{"formula": "ordered Ga0.5Al0.5Sb", "sg": "R3m", "case": "neutral aluminum-on-gallium antisite (AlGa), 28-atom supercell", "xc": "PBE", "average nearest-neighbor outward relaxation at the defect site [Å]": 0.002, "maximum host-atom displacement [Å]": 0.003}
{"formula": "(1 1 0)-oriented RuCoSi2 surface", "sg": "P4/mmm", "case": "slab thickness = 8.1 Å", "xc": "PBEsol", "average nearest-neighbor distance ⟨dNN⟩ [Å]": 2.356, "film thickness measured between the outermost atomic centers [Å]": 6.177, "minimum interatomic distance [Å]": 2.251}
{"formula": "Pd2GaSb", "sg": "Pmn2_1", "xc": "PBEsol", "formation energy from the elements [eV atom⁻¹]": -0.54}
{"formula": "TaNb2Al9", "sg": "Immm", "case": "(001) surface, 17.2 Å film", "xc": "LDA", "remark": "doubtful: it includes the strain energy of another functional's geometry", "surface energy per unit area [J m⁻²]": 2.20}
{"formula": "CdZn5O6", "sg": "P3m1", "case": "Ag substituting for Zn (site 2 of 5), 1 in 20", "xc": "r²SCAN", "substitution energy [eV]": 4.05}
{"formula": "ordered Mg0.2Zn0.8S", "case": "(11-20)-oriented slab, approximately 8 Å thick, indexed in the unit cell of the ordered structure", "xc": "HSE06@PBE", "IP [eV]": 7.00}
{"formula": "(0 1 0)-oriented TaTiO4 surface", "sg": "Cmmm", "case": "slab thickness = 3.4 Å", "xc": "SevenNet-0 (machine-learned potential)", "surface energy per unit area [J m⁻²]": 0.79}
{"formula": "VNiSi", "sg": "F-43m", "case": "(110) surface, 7.7 Å film", "xc": "PBE", "total magnetic moment per atom [μB per atom]": 0.00}